First-principles data

According to RPBE//rev-vdW-DF2, the (0 0 1) facet of molybdenum silicide MoSi$_{2}$ [I4/mmm] (outer planes as cut: Si/Mo/Si/Si at depths of 0.0/1.3/2.6/3.9 Å, axes: 3.2 × 3.2 × 7.9 Å) (remark: not checked against measurements) has an electron work function of 4.42 eV. In experiments on MoSi2 (I4/mmm), the work function is 4.73 eV.

According to r²SCAN with HSE06 band edges, Cl on N's site in ScAl7N8 [Cm] (an ordered alloy, on the 2a site with 4 Al neighbours at a mean 1.94 Å, with the pure elements as reservoirs) (remark: not converged with the cell's size; not checked against measurements) has a midgap formation energy of 2.05 eV and an equilibrium charge state for a mid-gap Fermi level of 2 e.